compound, case, theory, remark, result
the aqueous cleavage of the Si-Si bond of SiH(OSiH3)2-SiH3 (a cluster model of silicon's native oxide) by F⁻ with NH4⁺, "3 further explicit waters, etchant at 1 mol/L, its parts already together, associative path", r²SCAN-D4/SMD//B3LYP-D4, "this method missed its lab check; B3LYP-D4 and ωB97M-V disagree, so the saddle may be misplaced", ΔG‡ at 25 °C (maximum rise in G from the reactants or any prior minimum) 60.3 kJ/mol; per-bond log10 TST rate (rate in s⁻¹) for 1 M preassociated etchant at T = 25 °C 2.2
oxidation of the Si–Ge bond in SiH(OH)₂-GeH₃ (a cluster model of SiGe) by aqueous H₂O₂ in the presence of HCl, "1 mol dm⁻³ preassociated etchant, 3 further water molecules treated explicitly, oxidation in more than one elementary step", ωB97M-V/SMD//B3LYP-D4, this method missed its lab check; ωB97M-V's barriers for Ge and SiGe are far above those from measured etch rates, ΔG‡ at 25 °C (maximum rise in G from the reactants or any prior minimum) 86.6 kJ/mol; per-bond log10 TST rate (rate in s⁻¹) for 1 M preassociated etchant at T = 25 °C -2.4
aqueous cleavage of the Si-Si bond of SiF3-SiH2CH3 (a cluster model of carbon-doped silicon) by F⁻, "microsolvated by 3 extra waters, 1 mol/L etchant, associative route", LC-ωPBE-D3(BJ)/SMD//B3LYP-D4, this method missed its lab check, ΔG‡ at 25 °C (maximum rise in G from the reactants or any prior minimum) 109.9 kJ/mol; log10 of the per-bond transition state theory rate in s⁻¹ at 25 °C in 1 M etchant -6.5
"aqueous cleavage of the Si-O bond of Si(OH)-O at a corner of the cube Si8O12, whose other corners bear H (a cluster model of SiO2) by HF with H3O⁺", "microsolvated by 3 additional H2O, c(preassociated etchant) = 1 mol/L, associative path", r²SCAN-D4/SMD//B3LYP-D4, this method missed its lab check, ΔG‡ at 25 °C (maximum rise in G from the reactants or any prior minimum) 72.7 kJ/mol; per-bond log10 TST rate (rate in s⁻¹) for 1 M preassociated etchant at T = 25 °C 0.1
"aqueous Sc(OH)₂(H₂O)-NHSc(OH)₂(H₂O) + H₃PO₄ reaction (Sc–N cleavage, ScN cluster model)", "extra explicit waters: 3, etchant: 1 M, path: new group binds to the metal first", ωB97M-V/SMD//B3LYP-D4, "this method missed its lab check; the metal has fewer neighbors than in many solids, so may react far more easily than its film; the metal may hold too few waters; ωB97M-V's barriers on metals are below measured ones; forms with a further bridge, which can be much lower, were left out", "Δ‡G at 25 °C (greatest increase from the reactants or any preceding local minimum, counting those off the path) 66.3 kJ/mol; log10 of the per-bond transition state theory rate in s⁻¹ at 25 °C in 1 M etchant 1.2"
"Zn(OH)(H₂O)₂-SH + Br₂ reaction in water (Zn–S bond oxidation, cluster model of ZnS)", "explicit solvation by 3 extra waters, 1 molar etchant, oxidation in more than one elementary step", LC-ωPBE-D3(BJ)/SMD//B3LYP-D4, "this method missed its lab check; the metal has fewer neighbors than in many solids, so may react far more easily than its film; the metal may hold too few waters; ωB97M-V's barriers on metals are below measured ones", ΔG‡ at 25 °C (maximum rise in G from the reactants or any prior minimum) 53.1 kJ/mol; log10 of the per-bond transition state theory rate in s⁻¹ at 25 °C in 1 M etchant 3.5
the aqueous oxidation of the Ge-Si bond of Ge(SiH3)(OH)2-SiH3 (a cluster model of SiGe) by HO2⁻, "2 further explicit waters, etchant at 1 mol/L, multistep oxidation", ωB97M-V/SMD//B3LYP-D4, this method missed its lab check; ωB97M-V's barriers for Ge and SiGe are far above those from measured etch rates, "Δ‡G at 25 °C (greatest increase from the reactants or any preceding local minimum, counting those off the path) 58.9 kJ/mol; log10 of the per-bond transition state theory rate in s⁻¹ at 25 °C in 1 M etchant 2.5; log10 k_Eyring (second order, per bond, k in L mol⁻¹ s⁻¹, dilute limit, 25 °C) 8.0"
the aqueous cleavage of the Si-O bond of Si(NH2)2(OH)-OSiH3 (a cluster model of silicon oxynitride) by water (helped by NH3), "3 further explicit waters, etchant at 1 mol/L, an alternative to the lowest path found, associative path", LC-ωPBE-D3(BJ)/SMD//B3LYP-D4, this method missed its lab check, ΔG‡ at 25 °C (maximum rise in G from the reactants or any prior minimum) 85.1 kJ/mol
the aqueous cleavage of the B-O bond of B(OH)2-OSi(OH)3 (a cluster model of borosilicate glass) by F⁻, "no further explicit waters, etchant at 1 mol/L, associative path", DLPNO-CCSD(T)/CBS//B3LYP-D4 plus ωB97M-V/SMD solvation, this method missed its lab check; with so few waters the barrier may be far off, ΔG‡ at 25 °C (maximum rise in G from the reactants or any prior minimum) 83.0 kJ/mol; log10 of the per-bond transition state theory rate in s⁻¹ at 25 °C in 1 M etchant -1.8
the aqueous cleavage of the Si-O bond of Si(NH2)(OH)2-OSiH3 (a cluster model of silicon oxynitride) by water (helped by H3PO4), "3 further explicit waters, etchant at 1 mol/L, an alternative to the lowest path found, associative path", r²SCAN-D4/SMD//B3LYP-D4, this method missed its lab check, ΔG‡ at 25 °C (maximum rise in G from the reactants or any prior minimum) 57.4 kJ/mol
Si–Si bond cleavage by water in the Si cluster model Si(OH)₃-SiH₂SiH₃ in the aqueous phase, "3 additional explicit water molecules, pure water, associative pathway, not the lowest one found", LC-ωPBE-D3(BJ)/SMD//B3LYP-D4, this method missed its lab check, ΔG‡ at 25 °C (maximum rise in G from the reactants or any prior minimum) 111.0 kJ/mol
aqueous cleavage of the Ti-N bond of Ti(OH)3-NHTi(OH)3 (a cluster model of the oxidised surface of a nitride of Ti) by acetic acid, "extra explicit waters: 3, etchant: 1 M, path: new group binds to the metal first", PBE0-D3(BJ)/SMD//B3LYP-D4, "this method missed its lab check; the metal has fewer neighbors than in many solids, so may react far more easily than its film; the metal may hold too few waters; ωB97M-V's barriers on metals are below measured ones; forms with a further bridge, which can be much lower, were left out", ΔG‡ at 25 °C (maximum rise in G from the reactants or any prior minimum) 16.2 kJ/mol; log10 of the per-bond transition state theory rate in s⁻¹ at 25 °C in 1 M etchant 10.0
Si–Si bond cleavage by water in the Si cluster model Si(SiH₃)F₂-SiH₃ in the aqueous phase, "associative mechanism, in pure water, 4 extra water molecules treated explicitly", r²SCAN-D4/SMD//B3LYP-D4, this method missed its lab check, "ΔG‡ at 25 °C (maximum rise in G from the reactants or any prior minimum) 68.7 kJ/mol; log10 k (Eyring, per bond, k in s⁻¹, 25 °C, pure water) 0.8"
Ge-Si bond breaking by OH⁻(aq) in SiGe modeled as a Ge(SiH₃)(OH)₂-SiH₃ cluster, "no additional explicit H2O molecules, 1 mol/L etchant, associative route", r²SCAN-D4/SMD//B3LYP-D4, this method missed its lab check; with so few waters the barrier may be far off; ωB97M-V's barriers for Ge and SiGe are far above those from measured etch rates, ΔG‡ at 25 °C (maximum rise in G from the reactants or any prior minimum) 47.7 kJ/mol; log10 of the per-bond transition state theory rate in s⁻¹ at 25 °C in 1 M etchant 4.4
"aqueous Sn(OH)₃-OSn(OH)₃ + H₃PO₄ reaction (Sn–O cleavage, SnO₂ cluster model)", "extra explicit waters: 2, etchant: 1 M, path: new group binds to the metal first", LC-ωPBE-D3(BJ)/SMD//B3LYP-D4, "this method missed its lab check; rough, as its top isn't a saddle; the metal has fewer neighbors than in many solids, so may react far more easily than its film; the metal may hold too few waters; ωB97M-V's barriers on metals are below measured ones; forms with a further bridge, which can be much lower, were left out", ΔG‡ at 25 °C (maximum rise in G from the reactants or any prior minimum) 50.9 kJ/mol; log10 of the per-bond transition state theory rate in s⁻¹ at 25 °C in 1 M etchant 3.9
water-induced Ge–O bond scission of Ge(OH)₃-OH in aqueous medium, "associative mechanism, in pure water, 3 extra water molecules treated explicitly", LC-ωPBE-D3(BJ)/SMD//B3LYP-D4, this method missed its lab check, "ΔG‡ at 25 °C (maximum rise in G from the reactants or any prior minimum) 63.9 kJ/mol; log10 k (Eyring, per bond, k in s⁻¹, 25 °C, pure water) 1.6"
aqueous Si–N bond cleavage in Si(NH₂)₃-NHSi(OH)₃ (Si3N4 cluster model) by H2O with the assistance of H₃PO₄, "associative alternative to the lowest reaction path identified, at 1 M etchant with 3 more explicit waters", ωB97M-V/C-PCM//B3LYP-D4, this method missed its lab check; ωB97M-V's Si-N barriers are far below those from measured etch rates, ΔG‡ at 25 °C (maximum rise in G from the reactants or any prior minimum) 78.3 kJ/mol
acid hydrolysis of the Si–N bond in the silicon nitride cluster model Si(NH₂)₃-NH₂ by H₃O⁺ in aqueous solution, "associative alternative to the lowest reaction path identified, at 1 M etchant with 4 more explicit waters", LC-ωPBE-D3(BJ)/SMD//B3LYP-D4, this method missed its lab check; a structure keeps a stray imaginary mode; ωB97M-V's Si-N barriers are far below those from measured etch rates, ΔG‡ at 25 °C (maximum rise in G from the reactants or any prior minimum) 41.3 kJ/mol
"aqueous AlCl₂(H₂O)-AsH₂ + HF reaction (Al–As cleavage, AlAs cluster model)", "3 more waters included explicitly, 1 mol dm⁻³ etchant, proceeds directly with no adduct", r²SCAN-D4/SMD//B3LYP-D4, "this method missed its lab check; the metal has fewer neighbors than in many solids, so may react far more easily than its film; the metal may hold too few waters; ωB97M-V's barriers on metals are below measured ones", ΔG‡ at 25 °C (maximum rise in G from the reactants or any prior minimum) 66.5 kJ/mol; log10 of the per-bond transition state theory rate in s⁻¹ at 25 °C in 1 M etchant 1.2
Si–N bond rupture upon H₃PO₄ attack on the silicon nitride model compound Si(OH)₃-NHSiH₃ in aqueous media, "microsolvated by 6 extra waters, 1 mol/L etchant, associative route", LC-ωPBE-D3(BJ)/SMD//B3LYP-D4, this method missed its lab check; ωB97M-V's Si-N barriers are far below those from measured etch rates, ΔG‡ at 25 °C (maximum rise in G from the reactants or any prior minimum) 38.1 kJ/mol; log10 of the per-bond transition state theory rate in s⁻¹ at 25 °C in 1 M etchant 6.1
aqueous cleavage of the Si-O bond of Si(OH)2-O in the ring Si(OH)2O(SiH2O) (a cluster model of strained SiO2) by OH⁻ with N(CH3)4⁺, "microsolvated by 3 additional H2O, c(preassociated etchant) = 1 mol/L, associative path", PBE0-D3(BJ)/SMD//B3LYP-D4, this method missed its lab check, ΔG‡ at 25 °C (maximum rise in G from the reactants or any prior minimum) 36.8 kJ/mol; per-bond log10 TST rate (rate in s⁻¹) for 1 M preassociated etchant at T = 25 °C 6.3
aqueous oxidation of the Si-P bond of Si(OH)3-PH2 (a cluster model of phosphorus-doped silicon) by HO2⁻, "explicit solvation by 3 extra waters, 1 molar etchant, oxidation in more than one elementary step", r²SCAN-D4/SMD//B3LYP-D4, this method missed its lab check, ΔG‡ at 25 °C (maximum rise in G from the reactants or any prior minimum) 42.3 kJ/mol; log10 of the per-bond transition state theory rate in s⁻¹ at 25 °C in 1 M etchant 5.4
aqueous-phase scission of the Si-O linkage by HF₂⁻ in the Si(CH₃)(OH)₂-OSiH₃ cluster representing an organosilicate low-κ dielectric, "cluster-continuum, 1 added explicit waters, etchant at 1 M, addition–elimination via an adduct", r²SCAN-D4/SMD//B3LYP-D4, this method missed its lab check; with so few waters the barrier may be far off, ΔG‡ at 25 °C (maximum rise in G from the reactants or any prior minimum) 49.8 kJ/mol; log10 of the per-bond transition state theory rate in s⁻¹ at 25 °C in 1 M etchant 4.1
the aqueous cleavage of the Ge-O bond of Ge(GeH3)3-OGeH3 (a cluster model of germanium's native oxide) by HF2⁻, "3 further explicit waters, etchant at 1 mol/L, associative path", PBE0-D3(BJ)/SMD//B3LYP-D4, this method missed its lab check, ΔG‡ at 25 °C (maximum rise in G from the reactants or any prior minimum) 72.3 kJ/mol; log10 of the per-bond transition state theory rate in s⁻¹ at 25 °C in 1 M etchant 0.1